Simulation summary

compound; space group; functional; remark; heat of formation [eV atom⁻¹]; measured
FeCoSe3; Cmc21; MS-B86bl; doubtful: it includes the strain energy of another functional's geometry; -0.2; -
cubic PdTe; Fm-3m; DFT (PBEsol); -; -0.3; PdTe (P63/mmc): formation enthalpy -9 kcal/mol (298 K)
Co2AlGe; Fm-3m; RPA@PBEsol; doubtful: it includes the strain energy of another functional's geometry; -0.2; -
scheelite-type HfGeO4; -; DFT-LDA; doubtful: it includes the strain energy of another functional's geometry; -3.0; -
tetragonal CaAs2O4; I4/mmm; DFT (PBEsol); doubtful: two programs disagree under PBEsol; -1.7; -
monoclinic Pd2Co3Ru2; C2/m; DFT (PBEsol); -; 0.2; -
trigonal Al5CuAgCo; P3m1; r2SCAN meta-GGA; -; -0.1; -
Ti4AuHgC2; P-6m2; DFT (PBEsol); -; -0.7; -
rhombohedral Al4GaN2As3; R3m; PET-OMat-S (machine-learned potential); -; -0.4; -
Hf3ScBi2; P-4m2; DFT-LDA; doubtful: it includes the strain energy of another functional's geometry; -0.2; -
LiNbRuSi; F-43m; RPA@r2SCAN; doubtful: it includes the strain energy of another functional's geometry; -0.5; -
monoclinic GaZnAgSe3; Cm; r2SCAN+D3(BJ)-ATM; -; -0.6; -
tetragonal Mo3Nb2Ta; I4/mmm; PET-MAD-S 1.6 (machine-learned potential); -; -0.1; -
tetragonal FeCuSb; P4/nmm; r2SCAN meta-GGA; -; 0.0; -
trigonal Rh8HfZn3; P3m1; HSE06 hybrid DFT; -; -0.3; -
Nb3Mo3Ni2; P4mm; MACE-MPA-0 (machine-learned potential); -; 0.0; -